Task: estimate the SOGGA result for Zr3Bi2Sb (zirconium bismuth antimonide) in Cmcm, orthorhombic ([010] axis strained by -4.5%, remaining dimensions unchanged).
Answer: DOS within ~0.4 eV of E_F 0.659 states/eV per atom